Calculated properties

Crystal, Symmetry, System, Theory, Remark, Result
α-Al2O3, R-3c, "C on O's site next to Ga on Al's site, charge +3, spin 1/2, about C1 symmetry, nucleus: O with 1 C at 1.42 Å and 3 Al at 1.95 to 2.08 Å, 1.42 Å from the atom with the most spin", HSE06, -, isotropic ¹⁷O hyperfine coupling a -9.49 MHz; axial ¹⁷O hyperfine coupling b (A∥ = a + 2b) -14.0 MHz; quadrupole coupling eQVzz/h of ¹⁷O -7.78 MHz; field-gradient asymmetry η 0.22; net spin on the atom (in its Voronoi cell) 0.073 electrons; net s spin on the atom (in its PAW sphere) 0.001 electrons
m-ZrO2, -, "Tc at the Zr position, charge +2, spin 1/2, about C1 symmetry, nucleus: O with 1 Tc at 1.99 Å and 3 Zr at 2.24 to 2.44 Å, 1.99 Å from the atom with the most spin", r2SCAN on HSE06 geometries, in a test radical the isotropic part was over 25% off the all-electron value, isotropic ¹⁷O hyperfine coupling a -6.52 MHz; axial ¹⁷O hyperfine coupling b (A∥ = a + 2b) -9.94 MHz
zincite (ZnO), -, "Ir at the Zn position, charge +1, spin 1, about Cs symmetry, nucleus: O with 3 Zn at 1.96 to 2.04 Å and 1 Ir at 2.01 Å, 2.01 Å from the atom with the most spin, mean of 2 alike", r2SCAN on HSE06 geometries, in a test radical the isotropic part was over 25% off the all-electron value, isotropic ¹⁷O hyperfine coupling a -23.9 MHz; axial ¹⁷O hyperfine coupling b (A∥ = a + 2b) 6.04 MHz
HfO2, Pca21, "Ti on Hf's site, charge -1, spin 1/2, about C1 symmetry, nucleus: O with 2 Hf at 2.01 to 2.10 Å and 1 Ti at 2.11 Å, 2.11 Å from the atom with the most spin", HSE06, the electron may be partly the host's own, isotropic ¹⁷O hyperfine coupling a 3.07 MHz; axial ¹⁷O hyperfine coupling b (A∥ = a + 2b) -1.46 MHz; quadrupole coupling eQVzz/h of ¹⁷O 1.80 MHz; field-gradient asymmetry η 0.65; net spin on the atom (in its Voronoi cell) 0.011 electrons; net p spin on the atom (in its PAW sphere) -0.002 electrons
monoclinic Ga2O3, -, "vacancy on the Ga sublattice, charge +1, spin 1, on the Ga site with 4 O at a mean 1.84 Å, about C1 symmetry, nucleus: O with 1 O at 1.31 Å and 1 Ga at 2.17 Å, 6.62 Å from the atom with the most spin", r2SCAN on HSE06 geometries, "a lower, rearranged state exists; the state is in doubt; in a test radical the isotropic part was over 25% off the all-electron value", isotropic ¹⁷O hyperfine coupling a -39.5 MHz; axial ¹⁷O hyperfine coupling b (A∥ = a + 2b) -48.7 MHz
rutile GeO2, P42/mnm, "F on O's site next to N on O's site, charge +1, spin 1/2, about C2v symmetry, nucleus: O with 3 Ge at 1.88 to 1.92 Å, 2.7 Å from the atom with the most spin, mean of 4 alike", HSE06, -, isotropic ¹⁷O hyperfine coupling a -1.45 MHz; axial ¹⁷O hyperfine coupling b (A∥ = a + 2b) -2.35 MHz; quadrupole coupling eQVzz/h of ¹⁷O 7.70 MHz; field-gradient asymmetry η 0.07; net spin on the atom (in its Voronoi cell) 0.010 electrons; net p spin on the atom (in its PAW sphere) 0.009 electrons
bixbyite Y2O3, -, "pair made of F at the O position and the H interstitial, charge -1, spin 1/2, about C1 symmetry, nucleus: O with 4 Y at 2.22 to 2.28 Å, 4.02 Å from the atom with the most spin", PBEsol on HSE06 geometries, -, isotropic ¹⁷O hyperfine coupling a -13.1 MHz; axial ¹⁷O hyperfine coupling b (A∥ = a + 2b) -2.97 MHz; quadrupole coupling eQVzz/h of ¹⁷O -0.81 MHz; net spin on the atom (in its Voronoi cell) 0.059 electrons
A-type La2O3, -, "pair made of Zr at the La position and an O interstitial, charge +2, spin 1/2, about C1 symmetry, nucleus: O with 1 Zr at 2.10 Å, 1 O at 2.41 Å and 3 La at 2.52 to 2.57 Å, 2.41 Å from the atom with the most spin", r2SCAN on HSE06 geometries, in a test radical the isotropic part was over 25% off the all-electron value, isotropic ¹⁷O hyperfine coupling a -27.5 MHz; axial ¹⁷O hyperfine coupling b (A∥ = a + 2b) -23.4 MHz
MgO, Fm-3m, "Ga on Mg's site next to Ga on Mg's site, charge -1, spin 1/2, about C2h symmetry, nucleus: O with 5 Mg at 2.01 to 2.15 Å and 1 Ga at 2.23 Å, 2.23 Å from the atom with the most spin, mean of 4 alike", PBEsol on HSE06 geometries, this charge is never the stable one, isotropic ¹⁷O hyperfine coupling a -47.8 MHz; axial ¹⁷O hyperfine coupling b (A∥ = a + 2b) -7.25 MHz; quadrupole coupling eQVzz/h of ¹⁷O -0.52 MHz; net spin on the atom (in its Voronoi cell) 0.048 electrons
HfZrO4, Pc, "pair made of C at the O position and F at the O position, polar orthorhombic phase, Hf and Zr in alternate (001) planes, charge -2, spin 1/2, on the O site with 1 Hf and 2 Zr at a mean 2.11 Å and the O site with 2 Hf and 2 Zr at a mean 2.19 Å, about C1 symmetry, nucleus: O with 2 Zr at 2.01 to 2.20 Å and 1 Hf at 2.08 Å, 2.2 Å from the atom with the most spin", r2SCAN on HSE06 geometries, in a test radical the isotropic part was over 25% off the all-electron value, isotropic ¹⁷O hyperfine coupling a -9.57 MHz; axial ¹⁷O hyperfine coupling b (A∥ = a + 2b) -3.64 MHz
zircon-type HfSiO4, -, "pair made of La at the Hf position and the H interstitial, charge -1, spin 1/2, about C1 symmetry, nucleus: O with 1 Si at 1.61 Å, 1 Hf at 2.11 Å and 1 La at 2.34 Å, 2.0 Å from the atom with the most spin", PBEsol on HSE06 geometries, this charge is never the stable one, isotropic ¹⁷O hyperfine coupling a -51.3 MHz; axial ¹⁷O hyperfine coupling b (A∥ = a + 2b) -12.1 MHz; quadrupole coupling eQVzz/h of ¹⁷O -2.86 MHz; net spin on the atom (in its Voronoi cell) 0.073 electrons
alpha-quartz SiO2, -, "pair made of Mg at the Si position and the Li interstitial, charge 0, spin 1/2, about C1 symmetry, nucleus: O with 2 Si at 1.60 to 1.63 Å, 2.53 Å from the atom with the most spin", PBEsol on HSE06 geometries, -, isotropic ¹⁷O hyperfine coupling a -5.50 MHz; axial ¹⁷O hyperfine coupling b (A∥ = a + 2b) -12.1 MHz; quadrupole coupling eQVzz/h of ¹⁷O -4.43 MHz; net spin on the atom (in its Voronoi cell) 0.071 electrons